Computed values

Within DFT-r2SCAN, monoclinic Cs2KRh(CN)6 (P21/c) is found to have a K quadrupolar coupling constant CQ (absolute value) of 0.679 MHz, a highest nuclear quadrupole resonance frequency of potassium of 0.389 MHz, an electric field gradient (EFG) Vzz at rhodium nuclei of -0.54 ×10²¹ V/m² and a quadrupole asymmetry parameter for rhodium of 0.46.